r²SCAN predicts that the (100) face of NiHo2Si [P21/m, no. 11] (spin polarization neglected) has a WF of 3.07 eV.
r²SCAN gives the (01-14) surface of Sc3Cu2Ga [P-3m1] a WF of 3.82 eV.